DFT results

Compound  Space group  System  Functional  Remark  Result
cubic Rb₂MnHgCl₆(100)  Fm3̄m  14.4 Å film  r²SCAN+rVV10  not the ground state  largest spin moment on one atom 4.477 μB
orthorhombic InGa₃As₂Sb₂  Cmm2  neutral In antisite on the Ga site (InGa) (site 2 of 2), 32-atom cell  PBE0-1/3  -  computed widest gap near the Fermi level 1.410 eV; computed gap between filled and empty levels 1.410 eV
orthorhombic Ba₄AsSe₂(010)  Cmcm  15.1 Å film  HSE12s  doubtful  density of states within about 0.2 eV of the Fermi level 0.536 states/eV per atom
tetragonal Pd₄Cu₃Ga  I4/mmm  neutral Pd antisite on the Ga site (PdGa), 32-atom cell, from the pure elements  MACE-MPA-0 (machine-learned potential)  -  formation energy 1.95 eV
orthorhombic Au₃In(001)  Pmmn  20.5 Å film  MACE-MPA-0 (machine-learned potential)  -  surface energy 0.49 J/m²
cubic Mg₂GeO₄  Fd3̄m  B substitutional on Ge (BGe), 1 in 8  HSE06  doubtful: it includes the strain energy of another functional's geometry  substitution energy 3.03 eV
Ta5As2P3  P-6m2  Sb substituting for P (site 2 of 2), 1 in 9  LDA  -  density of states within about 0.4 eV of the Fermi level 0.169 states/eV per atom
Ca2NH  R-3m  neutral Ca vacancy, 28-atom cell  GGA-PBEsol  -  net spin moment of the cell 2 μB; largest spin moment on one atom 0.467 μB